r2SCAN+rVV10 run on fluorine-covered rutile SnO2(110) carrying 4.7 terminally bound and 4.7 bridge-bonded F per nm², onto which 4.7 HF per nm² have been adsorbed, 1.29 nm² cell (remark: a rebuilt layer, which a real surface needn't reach; from a provisional projection; sensitive to the slab's thickness) finished: bond-averaged F-H ICOHP for added F atoms with H coordination number 1 = -8.51 eV, mean F-H bond order (ICOBI) for added F bonded to 1 H = 0.58
r2SCAN+rVV10 run on β-Si3N4(0001) with 6.0 F and 6.0 NH per nm², after adsorbing 0.7 HF per nm², 1.50 nm² cell (remark: from a provisional projection) finished: bond-averaged F-H ICOHP for added F atoms with H coordination number 1 = -9.50 eV, mean F-H bond order (ICOBI) for added F bonded to 1 H = 0.67